Calculated properties

We ran r2SCAN on the (100) surface of In4Se3 (Pnnm) and found that its E_vac − E_VBM is 5.14 eV.

We ran G0W0 from r²SCAN (with r²SCAN's spin-orbit coupling added) on the calcium magnesium telluride Ca₂MgTe₃ (P-3m1) and found that its calculated minimum direct band gap (G0W0+SOC) is 3.89 eV and its calculated difference between the direct and fundamental band gaps (G0W0+SOC) is 0.85 eV.

When Na₂InHf₂N₄F (R-3m) is calculated with HSE06, the volume per atom is 12.6 A^3/atom.

When the potassium niobium oxide K₄NbO₄ (P-42₁c) (wavelength: 633, thickness: 10) is calculated with r²SCAN, for the best-conducting or the mean polarisation, the energy of the first plasmon for the polarisation of highest conductivity or averaged over polarisations is 1.37 eV and the interband onset energy (interband ε₂ = 1, best-conducting or average polarisation) is 5.77 eV.

We ran r2SCAN on the vanadium manganese iron silicide V₂Mn₃Fe₄Si₃ (P-3m1) (remark: the magnetic order is undecided) and found that its magnetic moment is 0.25 μB per atom.

We ran r2SCAN on CdAl₂SiP₄ (I-42m) (temperature: 300) and found that its c-axis phonon thermal conductivity κ_ph at T = 300 K (Boltzmann transport equation, r²SCAN meta-GGA) is 21.71 W m⁻¹ K⁻¹.

We ran r2SCAN on the palladium hydride PdH (Pbam) and found that its E_f is -0.05 eV atom⁻¹.

When the lead titanium oxide PbTiO₃ (R3m) is calculated with r²SCANh, the static dielectric constant ε_0 is 192.3. In the lab, PbTiO3 (perovskite, P4mm) shows a static permittivity of 200 (approximate value).

When the niobium gallium silicide NbGaSi (Cmcm) is calculated with r²SCAN+D4, with independent particles, the thin-film extinction coefficient (k) at λ = 365 nm is 2.91 and the n (film, λ = 365 nm) is 3.96.

We ran perturbation theory (r²SCAN) on CaSb₂Te₄ (R-3m) (temperature: 600, bands: hse06, carriers: holes, doping: 19) and found that its electronic dielectric constant supplied to AMSET is 17.2.

We ran r²SCAN+D4 on the zirconium niobium telluride ZrNb₂Te₆ (P-31m) and found that its E_f is -0.67 eV atom⁻¹.

When the zinc tantalum niobium oxide ZnTaNbO₆ (P1) (gap: HSE06, wavelength: 589, thickness: 500) is calculated with r2SCAN, the calculated Kane energy at the minimum direct band gap is 0.24 eV.

When the lanthanum palladium selenide LaPd₃Se₄ (Pm-3n) is calculated with r2SCAN, the E_f is -0.99 eV atom⁻¹.

When the (10-12) surface of ScS (P63/mmc) is calculated with r2SCAN, the work function Φ is 2.99 eV.

We ran r2SCAN on the sodium chromium oxide Na₂CrO₂ (P-3m1) and found that its E_f is -1.73 eV atom⁻¹.

We ran r²SCAN+rVV10, from the Fermi surface on the bismuth sulfide Bi₄S₅ (I4/m) and found that its ⟨ħω_p⟩ is 4.69 eV.